DFT results

According to r²SCAN, Na2AgAsSe4 in I-4 (fixed Na2AgAsS4 cell) (remark: without LO-TO splitting) has a highest phonon wavenumber at q = 0 (without LO–TO splitting) of 303 cm-1.
At the GGA-PBEsol level, Ti2YS in R3m (remark: without LO-TO splitting) shows a highest phonon wavenumber at q = 0 (without LO–TO splitting) of 422 cm-1.
At the HSE level, Mg2Cd2Hg2TeS5 in C2 (under uniaxial strain of -1.5% in the [010] direction) (remark: without LO-TO splitting) shows a highest phonon wavenumber at q = 0 (without LO–TO splitting) of 336 cm-1.
At the GGA-PBEsol level, Fe5Co3 in R32 (remark: without LO-TO splitting) shows a highest phonon wavenumber at q = 0 (without LO–TO splitting) of 361 cm-1.
According to HISS, Ti2Se3 in R-3c (under biaxial strain of +1% in the (0001) plane) (remark: without LO-TO splitting) has a highest phonon wavenumber at q = 0 (without LO–TO splitting) of 389 cm-1.
At the PBEsol+D3(BJ)-ATM level, In3BN3P in P3m1 (remark: doubtful; without LO-TO splitting) shows a highest phonon wavenumber at q = 0 (without LO–TO splitting) of 920 cm-1.
At the HSE level, ordered Mg0.5Cd0.5S in P4/mmm (remark: without LO-TO splitting) shows a highest phonon wavenumber at q = 0 (without LO–TO splitting) of 275 cm-1.
According to PET-OMAD-S+D3(BJ) (machine-learned potential), Sn2TiS2Se4 in P3m1 (remark: without LO-TO splitting) has a highest phonon wavenumber at q = 0 (without LO–TO splitting) of 328 cm-1.
According to r²SCAN, CuSiAsSe in R3m (fixed CuSiAsS cell) (remark: without LO-TO splitting) has a highest phonon wavenumber at q = 0 (without LO–TO splitting) of 493 cm-1.
According to GGA-PBEsol, ordered In0.25Ga0.75P0.75As0.25 in Amm2 (under uniaxial strain of +0.5% in the [001] direction) (remark: without LO-TO splitting) has a highest phonon wavenumber at q = 0 (without LO–TO splitting) of 355 cm-1.
At the r²SCAN level, Ca2TlIO6 in R3 (remark: without LO-TO splitting) shows a highest phonon wavenumber at q = 0 (without LO–TO splitting) of 689 cm-1.
At the r2SCAN+rVV10 level, Hf2TiS3Se3 in R3 (remark: without LO-TO splitting) shows a highest phonon wavenumber at q = 0 (without LO–TO splitting) of 321 cm-1.
According to MACE-MPA-0 (machine-learned potential), CaLaPdAu in Amm2 (remark: without LO-TO splitting) has a highest phonon wavenumber at q = 0 (without LO–TO splitting) of 154 cm-1.
According to r²SCAN, ordered Mg0.5Cd0.25Zn0.25O in P3m1 (remark: without LO-TO splitting) has a highest phonon wavenumber at q = 0 (without LO–TO splitting) of 641 cm-1.
At the r2SCAN+D3(BJ) level, Sn2S2SeTe in P3m1 (+1% uniaxial strain along [1-100]) (remark: without LO-TO splitting) shows a highest phonon wavenumber at q = 0 (without LO–TO splitting) of 313 cm-1.
At the SevenNet-l3i5 (machine-learned potential) level, W3Cr in Fm-3m (remark: without LO-TO splitting) shows a highest phonon wavenumber at q = 0 (without LO–TO splitting) of 147 cm-1.
At the GGA-PBEsol level, Mg2ScPd2 in C2/m (+0.8% uniaxial strain along [001]) (remark: without LO-TO splitting) shows a highest phonon wavenumber at q = 0 (without LO–TO splitting) of 280 cm-1.
At the GGA-PBEsol level, Ga2Al2N3As in Cm (remark: without LO-TO splitting) shows a highest phonon wavenumber at q = 0 (without LO–TO splitting) of 651 cm-1.
According to PET-MAD-S 1.6 (machine-learned potential), Zr2Mo3Ir in R-3m (remark: without LO-TO splitting) has a highest phonon wavenumber at q = 0 (without LO–TO splitting) of 296 cm-1.
At the r²SCAN level, Al3PAs2 in Imm2 (under an applied pressure of 8 GPa) (remark: without LO-TO splitting) shows a highest phonon wavenumber at q = 0 (without LO–TO splitting) of 473 cm-1.
At the MACE-MPA-0 (machine-learned potential) level, ordered ZnS0.5Se0.5 in I-42d (under biaxial strain of +1% in the (110) plane) (remark: without LO-TO splitting) shows a highest phonon wavenumber at q = 0 (without LO–TO splitting) of 279 cm-1.
According to optB88-vdW, W3Te5Se in Cm (remark: without LO-TO splitting) has a highest phonon wavenumber at q = 0 (without LO–TO splitting) of 247 cm-1.
According to MACE-MPA-0 (machine-learned potential), FeCu2Ga4 in I4/mmm ((100) in-plane biaxial strain of -3%, no out-of-plane cell relaxation) (remark: without LO-TO splitting) has a highest phonon wavenumber at q = 0 (without LO–TO splitting) of 302 cm-1.
At the r²SCAN level, Ca2PtGaO6 in R-3 (under an applied pressure of 16 GPa) (remark: without LO-TO splitting) shows a highest phonon wavenumber at q = 0 (without LO–TO splitting) of 833 cm-1.
According to r²SCAN, Ti3SnC in Pm-3m (remark: without LO-TO splitting) has a highest phonon wavenumber at q = 0 (without LO–TO splitting) of 615 cm-1.
At the GGA-PBEsol level, barium triselenide in C2/m (remark: without LO-TO splitting) shows a highest phonon wavenumber at q = 0 (without LO–TO splitting) of 170 cm-1.
At the r²SCAN level, TiNiCuAl in F-43m (under an applied pressure of 4 GPa) (remark: without LO-TO splitting) shows a highest phonon wavenumber at q = 0 (without LO–TO splitting) of 329 cm-1.
According to MACE-MPA-0 (machine-learned potential), MgZn2In2Se6 in P1 (-2% biaxial strain in the (100) plane) (remark: without LO-TO splitting) has a highest phonon wavenumber at q = 0 (without LO–TO splitting) of 283 cm-1.
According to r²SCAN, AgZnSO4F in C2/c (remark: without LO-TO splitting) has a highest phonon wavenumber at q = 0 (without LO–TO splitting) of 1104 cm-1.
According to r²SCAN, La3PS2 in Immm (on the lattice of Y3PS2) (remark: without LO-TO splitting) has a highest phonon wavenumber at q = 0 (without LO–TO splitting) of 340 cm-1.
At the MACE-MPA-0 (machine-learned potential) level, CaAuZn2Sn in I4mm (remark: without LO-TO splitting) shows a highest phonon wavenumber at q = 0 (without LO–TO splitting) of 151 cm-1.
According to rVV10, ordered Zr0.75Ti0.25Se0.5Te1.5 in P2/m (remark: without LO-TO splitting) has a highest phonon wavenumber at q = 0 (without LO–TO splitting) of 227 cm-1.